First-principles data

According to ωB97M-V//r2SCAN+rVV10, HNiPr2 on the (101) face of low-cristobalite SiO2 bearing 4.9 single silanol groups per nm² (adsorbed as the whole molecule, 0.61 per square nanometre) (remark: the same calculation in r2SCAN+rVV10 missed its lab check) has an E_slab+ads − E_slab − E_ads,free of -0.98 eV. According to RPBE-D3//r2SCAN+rVV10, Hf(OtBu)4 adsorbed on amorphous Al2O3 with 7.2 OH per nm² (adsorbed as the whole molecule, 0.45 per square nanometre) (remark: not checked against measurements; partly dissociated, with a bond stretched by over 18%; one small patch, and a learned potential made the glass; the surface is metastable, as it has a lower form; a bond of the surface opens) has an E_slab+ads − E_slab − E_ads,free of -1.65 eV. According to rev-vdW-DF2, NH3 adsorbed on CH-precovered Ru(0001) with 9.8 CH per nm² (A = 1.02 nm²) (remark: this method missed its lab check on clean surfaces) has a chemisorption or physisorption energy (negative if bound) of -1.06 eV and a ΔE_ads relative to the clean surface (positive = weaker adsorption) of 0.13 eV. At the RPBE-D3//r2SCAN+rVV10 level, AlMe2(OiPr) adsorbed on Si(110), with one H on each top Si atom (adsorbed as the whole molecule, 0.80 per square nanometre) (remark: not checked against measurements; counts from the monomer, though the vapour can be largely dimers) shows an E_slab+ads − E_slab − E_ads,free of -0.50 eV. According to optB88-vdW//rev-vdW-DF2, CHCCHCO adsorbed on Si-terminated CoSi2(111) (remark: the same calculation in rev-vdW-DF2 missed its lab check) has a chemisorption or physisorption energy (negative if bound) of -3.02 eV and a formation energy relative to CH4(g), H2O(g) and H2(g) of 5.41 eV. At the r2SCAN+rVV10 level, atomic N adsorbed on chlorinated rutile TiO2(110), with 2.6 terminal Cl and 2.6 bridging Cl per nm² (at an adsorbate coverage of 0.87 per square nanometre) (remark: not checked against measurements; depends on the slab's thickness; at best metastable, as a reacted form is lower in r2SCAN+rVV10; a bond of the surface opens) shows an E_slab+ads − E_slab − E_ads,free of -1.39 eV and an E_ad referenced to 0.5 N2 of 3.41 eV. According to vdW-DF2, AlCl3 on an initially clean (110) surface of NiAl (adsorbed as the whole molecule, 1.08 per square nanometre) (remark: the same calculation in r2SCAN+rVV10 missed its lab check; counts from the monomer, though the vapour can be largely dimers) has an E_slab+ads − E_slab − E_ads,free of -1.01 eV. According to rev-vdW-DF2, AsH3/Cu(111), clean surface (adsorbed as the whole molecule, 1.14 per square nanometre) (remark: the same calculation in r2SCAN+rVV10 missed its lab check) has an E_slab+ads − E_slab − E_ads,free of -0.57 eV.